First-principles data

We ran LDA on Zr2SnPtS8 (space group P3m1) (remark: doubtful: it includes the strain energy of another functional's geometry) and found that its ΔH<sub>f</sub> is -1.10 eV atom⁻¹.
When Mg<sub>2</sub>GeSiAs<sub>4</sub> (space group #82) is calculated with LDA, the ΔH<sub>f</sub> is -0.27 eV atom⁻¹.
We ran rev-vdW-DF2 on SrZrN2 (space group R-3m) (remark: doubtful: it includes the strain energy of another functional's geometry) and found that its ΔH<sub>f</sub> is -1.56 eV atom⁻¹.
We ran vdW-DF3-opt2 on Cs3ClBr2 (space group P-3m1) and found that its ΔH<sub>f</sub> is -2.08 eV atom⁻¹.
We ran HSE06 on MnGa<sub>2</sub> intermetallic (space group #191) and found that its ΔH<sub>f</sub> is -0.02 eV atom⁻¹.
When AgGeSiP<sub>3</sub> (space group #8) is calculated with HSE06, the ΔH<sub>f</sub> is -0.08 eV atom⁻¹.
When Al<sub>2</sub>Ga<sub>4</sub>P<sub>5</sub>Sb (space group #156) is calculated with HSE06, the ΔH<sub>f</sub> is -0.45 eV atom⁻¹.
We ran AM05 on rubidium lithium rhodium bromide (Rb<sub>2</sub>LiRhBr<sub>6</sub>) (space group #164) (remark: doubtful: it includes the strain energy of another functional's geometry) and found that its ΔH<sub>f</sub> is -1.23 eV atom⁻¹.
When Ti<sub>3</sub>VRu<sub>4</sub> intermetallic (space group #229) is calculated with r²SCAN-L (remark: doubtful: it includes the strain energy of another functional's geometry), the ΔH<sub>f</sub> is -0.64 eV atom⁻¹.
We ran MACE-MPA-0+D3(BJ) (machine-learned potential) on In2BP3 (space group Imm2) and found that its ΔH<sub>f</sub> is -0.02 eV atom⁻¹.
When Na2Al2S3Te (space group C2) is calculated with LDA, the ΔH<sub>f</sub> is -1.18 eV atom⁻¹.
We ran TPSS on MgPb<sub>3</sub>S<sub>2</sub>Se<sub>2</sub> (space group #166) (remark: doubtful: it includes the strain energy of another functional's geometry) and found that its ΔH<sub>f</sub> is -0.77 eV atom⁻¹.
We ran HSE06 on RaP<sub>2</sub>O<sub>6</sub> (space group #162) (remark: doubtful: it includes the strain energy of another functional's geometry) and found that its ΔH<sub>f</sub> is -2.40 eV atom⁻¹.
When scandium rhodium platinum boride (ScRh<sub>2</sub>PtB) (space group #123) is calculated with PBEsol, the ΔH<sub>f</sub> is -0.81 eV atom⁻¹.
We ran PET-OMAD-S (machine-learned potential) on indium gallium phosphide (In<sub>2</sub>Ga<sub>3</sub>P<sub>5</sub>) (space group #160) and found that its ΔH<sub>f</sub> is -0.29 eV atom⁻¹.
We ran r²SCAN+rVV10 on cesium rubidium telluride (CsRbTe) (space group #216) and found that its ΔH<sub>f</sub> is -1.20 eV atom⁻¹.
We ran optB86b-vdW on Li2BaSiS4 (space group I-42m) and found that its ΔH<sub>f</sub> is -1.55 eV atom⁻¹.
We ran HSE06 on Mg<sub>3</sub>Sc<sub>3</sub>Cu<sub>2</sub> intermetallic (space group #189) and found that its ΔH<sub>f</sub> is -0.11 eV atom⁻¹.
We ran AM05 on Al5P3As2 (space group C2) and found that its ΔH<sub>f</sub> is -0.48 eV atom⁻¹.
We ran optB86b-vdW on lead germanide (Pb<sub>2</sub>Ge<sub>3</sub>) (space group #160) (remark: doubtful: it includes the strain energy of another functional's geometry) and found that its ΔH<sub>f</sub> is 0.26 eV atom⁻¹.
We ran WC on yttrium aluminum nitride (Y<sub>6</sub>Al<sub>2</sub>N) (space group #225) (remark: doubtful: it includes the strain energy of another functional's geometry) and found that its ΔH<sub>f</sub> is -0.68 eV atom⁻¹.
When AgZrTa intermetallic (space group #67) is calculated with r2SCAN, the ΔH<sub>f</sub> is 0.04 eV atom⁻¹.
We ran r2SCAN on CaLuRh2 (space group P4/mmm) and found that its ΔH<sub>f</sub> is -0.71 eV atom⁻¹.
When Al1 Ga1 In2 Sb4 (space group Cm) is calculated with AM05, the ΔH<sub>f</sub> is -0.11 eV atom⁻¹.
When titanium telluride (Ti<sub>2</sub>Te) (space group #194) is calculated with optB86b-vdW, the ΔH<sub>f</sub> is -0.30 eV atom⁻¹.
When titanium chromium carbide (Ti<sub>2</sub>Cr<sub>2</sub>C<sub>3</sub>) (space group #12) is calculated with MACE-MPA-0 (machine-learned potential), the ΔH<sub>f</sub> is -0.57 eV atom⁻¹.
When copper indium aluminum oxide (Cu<sub>2</sub>InAlO<sub>4</sub>) (space group #12) is calculated with r2SCAN, the ΔH<sub>f</sub> is -1.75 eV atom⁻¹.
When Sn4Au (η, Aea2) is measured, the formation enthalpy is -38.7 kJ/mol (273 K). We ran PBEsol+D3(BJ) on η-Sn<sub>4</sub>Au (space group #68) (remark: doubtful: it includes the strain energy of another functional's geometry) and found that its ΔH<sub>f</sub> is -0.17 eV atom⁻¹.
When SnPb<sub>2</sub>SiAs<sub>4</sub> (space group #82) is calculated with WC (remark: doubtful: it includes the strain energy of another functional's geometry), the ΔH<sub>f</sub> is 0.10 eV atom⁻¹.
When Sr<sub>2</sub>GeTe<sub>2</sub>F<sub>2</sub> (space group #115) is calculated with HSE06, the ΔH<sub>f</sub> is -2.22 eV atom⁻¹.
We ran r2SCAN on zinc titanium nitride (ZnTiN<sub>2</sub>) (space group #122) and found that its ΔH<sub>f</sub> is -1.09 eV atom⁻¹.
When CaCo2GeP (space group I4mm) is calculated with WC (remark: doubtful: it includes the strain energy of another functional's geometry), the ΔH<sub>f</sub> is -0.74 eV atom⁻¹.